{"compound": "InSSeZr", "space_group": "R3m", "system": "(11-20) surface, film 3.6 angstroms in thickness", "method": "r2SCAN+SOC", "density of states within about 0.2 eV of the Fermi energy [states/eV per atom]": 0.485}
{"compound": "Fe6Ge4Mg", "space_group": "R-3m", "system": "(0001) surface, film 6.5 angstroms in thickness", "method": "DFT-r2SCAN", "mean NN distance [Å]": 2.564, "film thickness (nucleus to nucleus) [Å]": 5.470, "shortest interatomic distance [Å]": 2.525}
{"compound": "NiRhTa3V3", "space_group": "R3", "method": "HSE12", "theoretical bandgap energy [eV]": 0.00}
{"compound": "Co2CuNi", "space_group": "I-4m2", "system": "(100) surface, film 5.3 angstroms in thickness", "method": "HSE12s", "remark": "doubtful: it includes the strain energy of another functional's geometry", "specific surface energy [J/m²]": 1.40}